Computed values

1. Ca4Hg3Sb (I4/mmm), (114) surface: r2SCAN surface energy σ 0.6 J m⁻²
2. Ta6W3Ru (No. 11): r2SCAN theoretical density 17.21 g/cm^3, energy relative to competing phases 13 meV per atom, cohesion energy 7.98 eV atom⁻¹, total DOS at the Fermi energy 0.52 per eV per atom
3. hexagonal Mn5Si3 (P63/mcm), (10-12) surface: r2SCAN surface energy σ 1.7 J m⁻²
4. Ti2Co5BeB2 (P4/mbm): r2SCAN rigidity modulus 140 GPa, Young's modulus 346 GPa